Computed values

* tetragonal La$_2$Rh$_3$AgGe$_4$ [P$\bar{4}$m2]: HSE06 calculated band gap 0.0 eV
* hexagonal SrCo$_2$Si [P6$_3$/mmc]: r2SCAN permittivity at 633 nm (ε1) 0.51, permittivity at 633 nm (ε2) 12
* monoclinic Sn$_6$As$_2$TeS$_3$ [C2/m]: r2SCAN+rVV10 states at the Fermi level 0.37 per eV per atom
* monoclinic K$_3$Ta$_2$MoO$_9$ [C2/m]: r2SCAN+U shifted to the HSE06 gap refractive index at 589 nm (at 36° from a) 2.47, refractive index at 589 nm (at 37° from c) 2.49, refractive index at 589 nm (at 7° from b) 2.57
* V3AsTe3 [P63/m]: r2SCAN shifted to the HSE06 gap refractive index at 589 nm (across c) 2.96, refractive index at 589 nm (along c) 3.55
* Pb7SnTe8 [Fm-3m], 119Sn Mössbauer spectrum: r2SCAN+rVV10 isomer shift against CaSnO3 or SnO2 (Sn) 3.61 mm/s, quadrupole splitting (Sn) 0.00 mm/s
* YZrAl2 [Pmmm]: r2SCAN resistivity times mean free path along worst axis 22.7 ×10⁻¹⁶ Ω m²
* monoclinic PdIn$_8$Sn$_2$ [C2/m]: r2SCAN colour CIELAB (L*) 92, colour CIELAB (a*) 0.00, colour CIELAB (b*) 0.00, colour CIELAB (C*) 0.00
* triclinic lithium perrhenate [P$\bar{1}$]: r2SCAN nearest neighbours (Re–O) 1.71 Å, nearest neighbours (Li–O) 1.99 Å
* orthorhombic RhAsO$_4$ [Cmmm]: r2SCAN nearest neighbours (As–O) 1.79 Å, nearest neighbours (Rh–O) 1.99 Å
* triclinic C$_{13}$H$_{14}$FIN$_2$ [P$\bar{1}$]: r2SCAN+rVV10 shifted to the HSE06 gap refractive index at 589 nm (at 34° from b) 1.64, refractive index at 589 nm (at 56° from b) 1.80, refractive index at 589 nm (at 30° from a) 2.07
* rhombohedral Li$_4$Pt$_3$O$_8$ [R$\bar{3}$m]: r2SCAN calculated band gap 1.7 eV